First-principles data

lead(II) oxide (No. 130) was studied in the study of doping limits (r2SCAN+rVV10, against HSE06's band edges), where its VBM-referenced Fermi energy at the hole-doping limit equals 0.25 eV and its CBM energy minus n-type Fermi-level pinning energy equals 0.35 eV.

Within the study of doping limits (r2SCAN+rVV10, against HSE06's band edges), BeBaTe<sub>2</sub> (No. 122) is found to have a VBM-referenced Fermi energy at the hole-doping limit of -0.98 eV, a CBM energy minus n-type Fermi-level pinning energy of 1.05 eV and a max(n-type doping limit below CBM, p-type doping limit above VBM) of 1.05 eV.

Within the study of doping limits (r2SCAN, against HSE06's band edges), NaMg14GaS16 (I4/mmm) is found to have a VBM-referenced Fermi energy at the hole-doping limit of 0.98 eV, a CBM energy minus n-type Fermi-level pinning energy of 1.24 eV and a lesser of the p-type doping limit above E<sub>V</sub> and the n-type doping limit below E<sub>C</sub> of 0.98 eV.

ZnMgSr<sub>2</sub>Sb<sub>2</sub>F<sub>2</sub> (No. 115) was studied in the study of doping limits (r2SCAN, against HSE06's band edges), where its VBM-referenced Fermi energy at the hole-doping limit equals -0.36 eV and its CBM energy minus n-type Fermi-level pinning energy equals 0.51 eV.

Within the study of doping limits (r2SCAN+rVV10, against HSE06's band edges), SnMgP<sub>2</sub> (No. 115) is found to have a VBM-referenced Fermi energy at the hole-doping limit of 0.70 eV and a CBM energy minus n-type Fermi-level pinning energy of -0.31 eV.

Within the study of doping limits (r2SCAN+rVV10, against HSE06's band edges), RbTaW6S14 (P-6) is found to have a VBM-referenced Fermi energy at the hole-doping limit of 1.25 eV, a CBM energy minus n-type Fermi-level pinning energy of 1.00 eV and a lesser of the p-type doping limit above E<sub>V</sub> and the n-type doping limit below E<sub>C</sub> of 1.00 eV.

PbCa<sub>3</sub>S<sub>4</sub> (No. 214) was studied in the study of doping limits (r2SCAN+rVV10, against HSE06's band edges), where its VBM-referenced Fermi energy at the hole-doping limit equals -0.47 eV and its CBM energy minus n-type Fermi-level pinning energy equals 1.06 eV.

ordered In<sub>0.5</sub>Ga<sub>0.5</sub>Te (No. 15) was studied in the study of doping limits (r2SCAN+rVV10, against HSE06's band edges), where its VBM-referenced Fermi energy at the hole-doping limit equals -0.94 eV.